[PET-OMAD-S (machine-learned potential)] triclinic Nb3VO10 in P1, no. 1, +0.8% biaxial strain in the (001) plane: energy relative to the unstrained cell = 0.956 meV/atom, mean in-plane stress, positive in tension = 1.606 GPa
[MACE-MPA-0 (machine-learned potential)] orthorhombic Rh5Cu3 in Cmmm, no. 65, on the lattice of Pt5Cu3: shear modulus (Hill average) = 63.39 GPa, Young's modulus (Hill average) = 164.1 GPa, Poisson's ratio (Hill average) = 0.294, longitudinal speed of sound in a polycrystal = 4.613 km/s, transverse speed of sound in a polycrystal = 2.490 km/s, elastic Debye temperature = 340.8 K
[DFT-HSE06] monoclinic BaCuNiF6 in C2, no. 5: largest spin moment on one atom = 1.790 μB, median energy of the optical transitions = 17.32 eV
[r2SCAN+D3(BJ)] monoclinic SbO2IF8 in P2_1/c, no. 14: lowest optical phonon at the zone centre (negative if imaginary) = 34.98 cm⁻¹
[PET-OMat-S (machine-learned potential)] Pd2VMo2Se10 in P-3m1 (remark: doubtful: it includes the strain energy of another functional's geometry): energy of formation = -0.35 eV per atom
[DFT-PBEsol] orthorhombic LaLuO3 in Imma, no. 74: volume = 14.5 Å³ per atom
[MACE-MPA-0 (machine-learned potential)] monoclinic Ni5AgCu4Sn2 in Cm, no. 8: lowest optical phonon at the zone centre (negative if imaginary) = -34.49 cm⁻¹
[DFT-r2SCAN] monoclinic Hg2MgZn3S6 in Pm, no. 6: volume = 22.1 Å³ per atom